We ran r2SCAN meta-GGA on Ba2YbSbO6 (space group Fm-3m) and found that its abs(C$_{Q}$) for Sb is 1.14 MHz, its maximum antimony nuclear quadrupole resonance (NQR) frequency is 0.343 MHz, its electric field gradient V$_{zz}$ at O is 7.11 ×10²¹ V/m², its O quadrupolar asymmetry parameter η$_{Q}$ is 0.04, its abs(C$_{Q}$) for O is 4.40 MHz and its maximum oxygen nuclear quadrupole resonance (NQR) frequency is 1.32 MHz. When Th3Bi2N2 (space group C2/m) is calculated with r2SCAN+rVV10, the abs(C$_{Q}$) for N is 0.420 MHz and the maximum nitrogen nuclear quadrupole resonance (NQR) frequency is 0.326 MHz. When NaBaPdH3 (space group P63/mmc) is calculated with r2SCAN meta-GGA, the abs(C$_{Q}$) for Ba is 62.7 MHz, the maximum barium nuclear quadrupole resonance (NQR) frequency is 31.3 MHz, the electric field gradient V$_{zz}$ at H is 0.75 ×10²¹ V/m², the H quadrupolar asymmetry parameter η$_{Q}$ is 0.12, the abs(C$_{Q}$) for H is 0.052 MHz and the maximum hydrogen nuclear quadrupole resonance (NQR) frequency is 0.040 MHz. We ran r2SCAN+rVV10 on Y$_{8}$SbAs$_{3}$Te$_{4}$ (space group R-3m) and found that its abs(C$_{Q}$) for As is 6.20 MHz and its maximum arsenic nuclear quadrupole resonance (NQR) frequency is 3.51 MHz. When Sr2Au4GaSi3 (space group P-4m2) is calculated with r2SCAN meta-GGA, the abs(C$_{Q}$) for Ga is 21.5 MHz and the maximum gallium nuclear quadrupole resonance (NQR) frequency is 10.7 MHz. We ran r2SCAN meta-GGA on Sc$_{2}$Pd$_{9}$Bi (space group P4/mmm) and found that its abs(C$_{Q}$) for Bi is 98.8 MHz and its maximum bismuth nuclear quadrupole resonance (NQR) frequency is 16.5 MHz. We ran r2SCAN+rVV10 on Ba$_{6}$Se$_{3}$SBr$_{2}$ (space group C2/m) and found that its abs(C$_{Q}$) for Br is 10.5 MHz and its maximum bromine nuclear quadrupole resonance (NQR) frequency is 5.25 MHz. We ran r2SCAN meta-GGA on MnCu$_{6}$Zn$_{2}$ (space group C2/m) and found that its abs(C$_{Q}$) for Zn is 1.21 MHz and its maximum zinc nuclear quadrupole resonance (NQR) frequency is 0.320 MHz. We ran r2SCAN+U on BaCu$_{4}$TiO(PO$_{4}$)$_{4}$ (space group P42$_{1}$2) and found that its abs(C$_{Q}$) for Cu is 68.9 MHz, its maximum copper nuclear quadrupole resonance (NQR) frequency is 34.5 MHz, its electric field gradient V$_{zz}$ at Ti is 0.075 ×10²¹ V/m², its Ti quadrupolar asymmetry parameter η$_{Q}$ is 0.00, its abs(C$_{Q}$) for Ti is 0.447 MHz and its maximum titanium nuclear quadrupole resonance (NQR) frequency is 0.096 MHz. We ran r2SCAN meta-GGA on CaAlIO$_{6}$ (space group P-31c) and found that its abs(C$_{Q}$) for Al is 1.91 MHz, its maximum aluminum nuclear quadrupole resonance (NQR) frequency is 0.572 MHz, its electric field gradient V$_{zz}$ at I is 1.57 ×10²¹ V/m², its I quadrupolar asymmetry parameter η$_{Q}$ is 0.00, its abs(C$_{Q}$) for I is 26.1 MHz and its maximum iodine nuclear quadrupole resonance (NQR) frequency is 7.83 MHz. When SrNiZn$_{2}$ (space group Cmcm) is calculated with r2SCAN meta-GGA, the abs(C$_{Q}$) for Ni is 10.2 MHz, the maximum nickel nuclear quadrupole resonance (NQR) frequency is 5.10 MHz, the electric field gradient V$_{zz}$ at Zn is 5.73 ×10²¹ V/m², the Zn quadrupolar asymmetry parameter η$_{Q}$ is 0.37, the abs(C$_{Q}$) for Zn is 16.9 MHz and the maximum zinc nuclear quadrupole resonance (NQR) frequency is 4.95 MHz. We ran r2SCAN meta-GGA on GdNbO$_{4}$ (gadolinium orthoniobate) (space group I4$_{1}$/a) and found that its abs(C$_{Q}$) for Nb is 61.6 MHz, its maximum niobium nuclear quadrupole resonance (NQR) frequency is 10.3 MHz, its electric field gradient V$_{zz}$ at O is 1.54 ×10²¹ V/m², its O quadrupolar asymmetry parameter η$_{Q}$ is 0.24, its abs(C$_{Q}$) for O is 0.951 MHz and its maximum oxygen nuclear quadrupole resonance (NQR) frequency is 0.282 MHz. We ran r2SCAN+U on Sr₂CoWO₆ (strontium cobalt tungstate) (space group No. 12) and found that its abs(C$_{Q}$) for Co is 105 MHz, its maximum cobalt nuclear quadrupole resonance (NQR) frequency is 22.5 MHz, its electric field gradient V$_{zz}$ at W is 2.54 ×10²¹ V/m² and its W quadrupolar asymmetry parameter η$_{Q}$ is 0.51. When CsTaB2O6 (space group Pmn21) is calculated with r2SCAN meta-GGA, the abs(C$_{Q}$) for Ta is 1331 MHz, the maximum tantalum nuclear quadrupole resonance (NQR) frequency is 284 MHz, the electric field gradient V$_{zz}$ at B is 2.51 ×10²¹ V/m², the B quadrupolar asymmetry parameter η$_{Q}$ is 0.24, the abs(C$_{Q}$) for B is 2.46 MHz and the maximum boron nuclear quadrupole resonance (NQR) frequency is 1.24 MHz. When CaLa$_{2}$ScBi$_{4}$ (space group P2/m) is calculated with r2SCAN+rVV10, the abs(C$_{Q}$) for Sc is 2.26 MHz and the maximum scandium nuclear quadrupole resonance (NQR) frequency is 0.478 MHz. We ran r2SCAN+U on LaMo$_{3}$(BO$_{3}$)$_{4}$ (space group R32) and found that its abs(C$_{Q}$) for Mo is 1.04 MHz and its maximum molybdenum nuclear quadrupole resonance (NQR) frequency is 0.302 MHz. When KTl$_{3}$Mn$_{2}$Cl$_{9}$ (space group P-3m1) is calculated with r2SCAN+U+rVV10, the abs(C$_{Q}$) for Mn is 9.72 MHz and the maximum manganese nuclear quadrupole resonance (NQR) frequency is 2.92 MHz. When Ba6Se3SCl2 (space group C2/m) is calculated with r2SCAN+rVV10, the abs(C$_{Q}$) for Cl is 1.45 MHz and the maximum chlorine nuclear quadrupole resonance (NQR) frequency is 0.726 MHz. When the samarium copper germanide SmCu₂Ge₂ (space group No. 139) is calculated with r2SCAN meta-GGA, the abs(C$_{Q}$) for Ge is 30.1 MHz and the maximum germanium nuclear quadrupole resonance (NQR) frequency is 5.01 MHz. We ran r2SCAN+U on Na2Mn(SO4)2·4H2O (space group P21/c) and found that its abs(C$_{Q}$) for Mn is 13.8 MHz, its maximum manganese nuclear quadrupole resonance (NQR) frequency is 3.95 MHz, its electric field gradient V$_{zz}$ at S is -1.03 ×10²¹ V/m², its S quadrupolar asymmetry parameter η$_{Q}$ is 0.38, its abs(C$_{Q}$) for S is 1.73 MHz and its maximum sulfur nuclear quadrupole resonance (NQR) frequency is 0.887 MHz. When MgZrRh (space group Pnma) is calculated with r2SCAN meta-GGA, the abs(C$_{Q}$) for Zr is 7.54 MHz, the maximum zirconium nuclear quadrupole resonance (NQR) frequency is 2.22 MHz, the electric field gradient V$_{zz}$ at Rh is 6.39 ×10²¹ V/m² and the Rh quadrupolar asymmetry parameter η$_{Q}$ is 0.63. When La2Ni4GaSn3 (space group P-4m2) is calculated with r2SCAN meta-GGA, the abs(C$_{Q}$) for Ga is 16.1 MHz and the maximum gallium nuclear quadrupole resonance (NQR) frequency is 8.05 MHz. When ordered Ba$_{0.5}$Sr$_{0.5}$SbAs (space group Pm) is calculated with r2SCAN+rVV10, the abs(C$_{Q}$) for Sr is 4.54 MHz and the maximum strontium nuclear quadrupole resonance (NQR) frequency is 0.696 MHz. We ran r2SCAN meta-GGA on SrAu$_{2}$GaSn (space group I-4m2) and found that its abs(C$_{Q}$) for Ga is 14.2 MHz, its maximum gallium nuclear quadrupole resonance (NQR) frequency is 7.11 MHz, its electric field gradient V$_{zz}$ at Sn is -10.6 ×10²¹ V/m² and its Sn quadrupolar asymmetry parameter η$_{Q}$ is 0.00. When C12H26Cl2N2O4Pd (space group P-1) is calculated with r2SCAN+rVV10, the abs(C$_{Q}$) for Cl is 32.1 MHz and the maximum chlorine nuclear quadrupole resonance (NQR) frequency is 16.1 MHz. When CaNiAl3 (space group Pnma) is calculated with r2SCAN meta-GGA, the abs(C$_{Q}$) for Ni is 8.13 MHz and the maximum nickel nuclear quadrupole resonance (NQR) frequency is 4.66 MHz. When RbLiF3 (space group P21/c) is calculated with r2SCAN meta-GGA, the abs(C$_{Q}$) for Li is 0.094 MHz and the maximum lithium nuclear quadrupole resonance (NQR) frequency is 0.051 MHz. We ran r2SCAN meta-GGA on Y$_{2}$CoPdGe$_{4}$ (space group Amm2) and found that its abs(C$_{Q}$) for Pd is 45.9 MHz and its maximum palladium nuclear quadrupole resonance (NQR) frequency is 13.8 MHz. When ScNi$_{2}$Zn$_{2}$ (space group C2/m) is calculated with r2SCAN meta-GGA, the abs(C$_{Q}$) for Ni is 6.29 MHz, the maximum nickel nuclear quadrupole resonance (NQR) frequency is 3.21 MHz, the electric field gradient V$_{zz}$ at Zn is 3.34 ×10²¹ V/m², the Zn quadrupolar asymmetry parameter η$_{Q}$ is 0.62, the abs(C$_{Q}$) for Zn is 9.87 MHz and the maximum zinc nuclear quadrupole resonance (NQR) frequency is 2.78 MHz. When KNa2LaBr6 (space group R3) is calculated with r2SCAN+rVV10, the abs(C$_{Q}$) for La is 5.77 MHz and the maximum lanthanum nuclear quadrupole resonance (NQR) frequency is 1.24 MHz. When Rb$_{2}$ZrCl$_{4}$F$_{2}$ (space group C2/m) is calculated with r2SCAN+rVV10, the abs(C$_{Q}$) for Zr is 70.9 MHz, the maximum zirconium nuclear quadrupole resonance (NQR) frequency is 21.3 MHz, the electric field gradient V$_{zz}$ at Cl is 5.83 ×10²¹ V/m², the Cl quadrupolar asymmetry parameter η$_{Q}$ is 0.50, the abs(C$_{Q}$) for Cl is 11.5 MHz and the maximum chlorine nuclear quadrupole resonance (NQR) frequency is 6.00 MHz. We ran r2SCAN meta-GGA on BaMoO3(SeO3) (space group P21/c) and found that its abs(C$_{Q}$) for Mo is 3.63 MHz, its maximum molybdenum nuclear quadrupole resonance (NQR) frequency is 1.05 MHz, its electric field gradient V$_{zz}$ at Se is -35.4 ×10²¹ V/m² and its Se quadrupolar asymmetry parameter η$_{Q}$ is 0.01.